Simulation summary

Within r²SCAN+rVV10, Be$_4$Na$_7$KI$_{16}$ (P$\bar{1}$, #2) is found to have a mean refractive index change per unit pressure of 42.52 10⁻³ per GPa, a stress-optical constant C$_{max}$ of 15.2 per TPa, a highest AO figure of merit for longitudinal acoustic waves of 54.26 10⁻¹⁵ s³/kg and a max. Brillouin FOM (n⁷p²/ρv) of 334.4 10⁻⁹ m² s/kg.
Within r²SCAN+rVV10, monoclinic K2TeBr6 (P21/c) is found to have a mean refractive index change per unit pressure of 78.49 10⁻³ per GPa, a stress-optical constant C$_{max}$ of 90.66 per TPa, a highest AO figure of merit for longitudinal acoustic waves of 264.6 10⁻¹⁵ s³/kg and a max. Brillouin FOM (n⁷p²/ρv) of 1464.7 10⁻⁹ m² s/kg.
Pb$_2$Bi$_2$SiO$_{12}$P$_2$ (I2$_1$2$_1$2$_1$, #24) was studied in r²SCAN+rVV10, where its mean refractive index change per unit pressure equals 11.03 10⁻³ per GPa, its stress-optical constant C$_{max}$ equals 4.33 per TPa, its highest AO figure of merit for longitudinal acoustic waves equals 5.85 10⁻¹⁵ s³/kg and its max. Brillouin FOM (n⁷p²/ρv) equals 184 10⁻⁹ m² s/kg.
Within r²SCAN+rVV10, Ag$_5$PS$_4$Cl$_2$ (Amm2, #38) is found to have a mean refractive index change per unit pressure of 18.24 10⁻³ per GPa, a highest AO figure of merit for longitudinal acoustic waves of 34.6 10⁻¹⁵ s³/kg and a max. Brillouin FOM (n⁷p²/ρv) of 931.2 10⁻⁹ m² s/kg.